DFT results

When a Zn atom (bonded to 4 O; to 5 O without the defect; 2.30 Å from the defect) at an O vacancy holding two H (charge +2; as one H on metal and a hydroxyl; the missing O was bonded to 1 Ga and 3 Zn; nearest metals Ga at 1.7 Å, Zn at 2.1 Å, Zn at 2.1 Å, Zn at 2.3 Å and Zn at 3.4 Å) in amorphous Ga-Zn mixed oxide with a molar Ga-to-Zn ratio of 1:5 is calculated with LAK on r2SCAN geometries (remark: such values missed their lab check; a learned potential made the glass; the sign means little, as η is near 1), the ⁶⁷Zn NMR quadrupolar coupling parameter C_Q is 22.1 MHz.